DFT results

rutile stannic oxide, antimony-nitrogen pair (Sb_Sn–N_O), charge +1, spin 1/2, about Cs symmetry, nucleus: Sn with 6 O at 2.05 to 2.09 Å, 4.71 Å from the atom with the most spin; PBEsol on HSE06 geometries (remark: the isotropic part lacks core polarization); ¹¹⁹Sn isotropic hyperfine parameter: 26.6 MHz; anisotropic ¹¹⁹Sn hyperfine coupling constant b (A∥ = a + 2b): 0.65 MHz